Calculated properties

formula & space group & system & method & remark & result \\
\hline
quartz-type GeO$_{2}$ & - & vacant O site complexed with a vacant O site, charge -1, spin 1/2, about C2 symmetry, nucleus: O with 2 Ge at 1.73 to 1.75 Å, 6.28 Å from the atom with the most spin, mean of 2 alike & HSE06 & - & ¹⁷O HFC principal value A$_{ii}$ (lowest in magnitude) -4.07 MHz; ¹⁷O A-tensor eigenvalue of intermediate magnitude -4.14 MHz; principal component of A(¹⁷O) with the largest absolute value -5.53 MHz; core-polarization contribution to the ¹⁷O isotropic hyperfine coupling constant 0.28 MHz \\
amorphous InGaZnO4 & - & O vacancy (charge +1; the missing O was bonded to 1 In, 1 Ga and 1 Zn; nearest metals Zn at 1.9 Å, Ga at 2.0 Å, In at 2.6 Å, Ga at 2.6 Å and In at 2.9 Å) & r²SCAN & not checked against measurements; a learned potential made the glass; it may ionize in a larger cell; this form is never the stable one in HSE06 & rms width of the whole ESR spectrum from In, Ga and H hyperfine coupling 84.2 mT; standard deviation σ of the entire In, Ga and H hyperfine pattern in ESR after removing the nucleus with the largest contribution 25.0 mT; PR_spin (fraction of cell, ≈170 atoms) 0.041 \\
In-Zn-O in the amorphous phase (In:Zn at. ratio 1:2) & - & Zn atom (bonded to 5 O; 2.94 Å from the defect) at an O vacancy holding two H (charge 0; as two H on metals; the missing O was bonded to 2 In and 2 Zn; nearest metals Zn at 1.9 Å, In at 2.1 Å, In at 2.2 Å, Zn at 3.0 Å and Zn at 3.3 Å) & r²SCAN & not checked against measurements; a learned potential made the glass; with the core hole its sign may differ & initial-state chemical shift of the Zn 1s binding energy from its mean in the defect-free film 0.01 eV; Zn 1s binding energy shift without final-state effects, relative to the same atom in the absence of the defect 0.02 eV \\
SiTi & Pnma & off-center F_Ti & RPBE + defect scattering theory & not checked against measurements; only the initial slope, as a whole at.% may add far less; another form has nearly the same energy & isotropic average of the dilute-limit defect resistivity per at.% 97.9 μΩ cm per at.% \\
amorphous In-Ga-Zn oxide (In:Ga:Zn = 3:2:1) & - & Ga atom (bonded to 4 O; 3.92 Å from the defect) at an O vacancy holding one H (charge -1; as H on metal; the missing O was bonded to 3 In and 1 Ga; nearest metals Ga at 2.0 Å, In at 2.3 Å, In at 2.3 Å, In at 2.8 Å and Zn at 3.5 Å) & r²SCAN & such values missed their lab check; a learned potential made the glass; it may ionize in a larger cell; metals trap two of the electrons, and in HSE06 such forms are almost never as stable as charge +1; includes a lasting rearrangement of the glass & ⁷¹Ga quadrupolar coupling constant C_Q 13.1 MHz; asymmetry parameter of the nuclear quadrupole interaction 0.73 \\
beta-Si$_{3}$N$_{4}$ (0001) surface, 6.0 NH$_{2}$/nm² + 6.0 NH/nm² & - & reaction N-H* + Ti(NMe2)4 → N-Ti(NMe2)3* + HNMe2 (first ligand exchange), periodic surface cell, 1.50 nm² & HSE06-D3(BJ)//r2SCAN+rVV10 & not checked against measurements & E$_{ads}$ of the unreacted molecule (negative = bound) -0.89 eV; net reaction energy including product desorption, from separated reactants to separated products -0.49 eV; overall reaction energy at the best site found, separated reactants to separated products -0.50 eV; reaction energy from separated reactants to adsorbed products, before desorption -0.10 eV \\
molecular O$_{2}$ at an interstitial site in a-In-Zn-O (In:Zn atomic ratio 1:5) & - & at a site beside a void where it rests at charge 0 as a triplet O2 molecule, with O bonded to Zn at 2.27 Å, and O bonded to Zn at 2.34 Å, Zn at 2.50 Å, Fermi level at the conduction band minimum, against O2 gas & HSE06 & a learned potential made the glass; not checked against measurements, and a related check on crystals missed; without dispersion; one site in one model & formation energy of the defect in the 0 charge state 1.63 eV; formation energy of the defect in the -1 charge state 0.36 eV; formation energy of the defect in the -2 charge state 0.11 eV \\
second transition state in the aqueous oxidation of the Si-Si bond of Si(SiH3)2(OH)-SiH3 (a cluster model of silicon) by H2SO5 & - & 3 further explicit waters, etchant at 1 mol/L, its parts already together, multistep oxidation; at this point: Si-O forms, Si-Si breaks, O-O breaks and H transfer & ωB97M-V/SMD//B3LYP-D4 & - & Si-Si WBO (bond to leaving group) 0.83; intrinsic atomic orbital partial charge on the central silicon atom 0.66 e; leaving Si atom charge (IAO) 0.36 e \\